DFT results

Compound & Symmetry & Case & Functional & Remark & Surface formation energy [J/m^2] \\
\hline
Si1 Ti1(010) surface & Cmcm, No. 63 & 9.3 Å slab & PET-OMat-S (machine-learned potential) & - & 1.69 \\
Ca1 O8 V3(110) surface & C2/m, No. 12 & 4.7 Å slab & vdW-DF2 & doubtful: it includes the strain energy of another functional's geometry & 0.59 \\
ordered Rb$_{0.8}$K$_{0.2}$H(11-20) surface & R-3m, No. 166 & 8.3 Å slab & r2SCAN & - & 0.28 \\
Al3 Ti2 Zn1(100) surface & Cmmm, No. 65 & 7.7 Å slab & LDA & doubtful: it includes the strain energy of another functional's geometry & 2.08 \\
Br1 O2 Sr1 Tl1(010) surface & P2$_1$/m, No. 11 & 8.7 Å slab & WC & doubtful: it includes the strain energy of another functional's geometry & 0.46 \\
Ca1 O3 Zr1(11-20) surface & R3c, No. 161 & 5.6 Å slab & HSE06 & doubtful: it includes the strain energy of another functional's geometry & 1.17 \\
B1 Ni3(100) surface & Cmcm, No. 63 & 5.4 Å slab & r2SCAN & - & 2.77 \\
As1 K1 Rb2(0001) surface & P6$_3$/mmc, No. 194 & 10.7 Å slab & HSE06 & - & 0.15 \\
K2Na2ThO4 & C2/m & (001) surface, 7.1 Å film & r2SCAN & - & 0.33 \\
Ba1 Ge3 Pt1(100) surface & I4mm, No. 107 & 9.1 Å slab & PET-OMAD-S (machine-learned potential) & - & 0.78 \\
In5 Rh2 Zn1(001) surface & P4$_2$/m, No. 84 & 10.7 Å slab & PBEsol & - & 1.32 \\
LiAlSe2 & I-42d & (110) surface, 4.1 Å film & TM & - & 0.34 \\
Bi2 O6 Sr1(11-20) surface & P-31m, No. 162 & 5.6 Å slab & PET-MAD-S 1.6+D3(BJ) (machine-learned potential) & - & 1.15 \\
C1 Zn1 Zr2(001) surface & Cmcm, No. 63 & 6.8 Å slab & r2SCAN & - & 1.71 \\
Zr3PtCu2Al3 & P-62m & (10-10) surface, 22.7 Å film & GAM & doubtful: it includes the strain energy of another functional's geometry & 2.54 \\
Au1 V5(100) surface & Cmmm, No. 65 & 4.4 Å slab & r2SCAN+SOC & doubtful: it includes the strain energy of another functional's geometry & 2.42 \\
V2 W1(10-10) surface & P-3m1, No. 164 & 11.0 Å slab & r2SCAN+D3(BJ) & - & 3.70 \\
Co1 Y2 Zn1(110) surface & P4/mmm, No. 123 & 7.2 Å slab & HSEsol & doubtful: it includes the strain energy of another functional's geometry & 1.44 \\
Hf1 Se1 Ti2(010) surface & Cmcm, No. 63 & 14.6 Å slab & r2SCAN+SOC & doubtful: it includes the strain energy of another functional's geometry & 2.17 \\
Ge1 Nb3 Si2 Ti3(10-10) surface & P-62m, No. 189 & 11.8 Å slab & HSE06 & doubtful: it includes the strain energy of another functional's geometry & 2.75 \\
Au1 Mn2 N1(11-20) surface & R-3m, No. 166 & 8.6 Å slab & LDA & doubtful: it includes the strain energy of another functional's geometry & 2.19 \\
O3 Ru1 Ti1(001) surface & P2$_1$/m, No. 11 & 13.4 Å slab & SOGGA & doubtful: it includes the strain energy of another functional's geometry & 0.79 \\
O4 Ti1 V1(110) surface & Pmma, No. 51 & 5.3 Å slab & PBEsol & - & 0.97 \\
Cu1 Mg2 Sc2(110) surface & I4/mmm, No. 139 & 6.9 Å slab & PBEsol & - & 1.16 \\
Co1 Cu4 Ni1(010) surface & Cm, No. 8 & 7.4 Å slab & PBEsol & - & 2.16 \\
MgTl2SiTe4 & I-42m & (100) surface, 12.5 Å film & PBEsol & - & 0.19 \\
Cu1 Fe1 O3(0001) surface & R-3, No. 148 & 9.1 Å slab & r2SCAN & not the ground state & 0.58 \\
Rb2TeCl6 & I4/m & (101) surface, 5.9 Å film & HSE06 & - & 0.05 \\
Fe2Ir3Zn & P4/mmm & (110) surface, 5.7 Å film & HSE06 & doubtful: it includes the strain energy of another functional's geometry & 2.35 \\
F6 Sr1 V1 Zn1(11-20) surface & P312, No. 149 & 5.4 Å slab & HISS & doubtful: it includes the strain energy of another functional's geometry & 0.58 \\
Cs1 F5 Pb2(100) surface & I4/mmm, No. 139 & 11.8 Å slab & r2SCAN+rVV10 & doubtful: the cell's symmetry or starting geometry may have kept it from a lower structure & 0.41 \\
Cd1 Pb2 Se1 Te2(010) surface & Imm2, No. 44 & 12.4 Å slab & LDA & doubtful: it includes the strain energy of another functional's geometry & 0.24 \\